DFT results

Au$_{2}$Ca$_{4}$Ge in #166, (10$\bar{1}$1) surface, 4.3 Å slab
functional: r2SCAN meta-GGA
work function: 2.5 eV